Task: estimate the PBEsol on HSE06 geometries result for Mg on Al's site next to Zn on Al's site in wurtzite AlN [P63mc] (charge +1, spin 3/2, about C1 symmetry, nucleus: N with 3 Al at 1.89 to 1.92 Å and 1 Zn at 2.07 Å, 6.12 Å from the atom with the most spin) (remark: the ground state is unsure).
Answer: isotropic ¹⁴N hfcc 2.89 MHz, nitrogen-14 anisotropic hyperfine parameter (A∥ − a)/2 4.79 MHz, ¹⁴N quadrupole coupling constant e²qQ/h 2.97 MHz and spin-up minus spin-down electron count in the atom's Voronoi cell 0.344 electrons